hexagonal TiAg$_{2}$ (10$\bar{1}$1) surface (space group P6/mmm), 6.7 Å film
functional: HISS
remark: doubtful: it includes the strain energy of another functional's geometry
γ$_{surf}$: 1.2 J/m^2

L21 TiRu$_{2}$Si (110) surface, 10.5 Å film
functional: r²SCAN
γ$_{surf}$: 2.7 J/m^2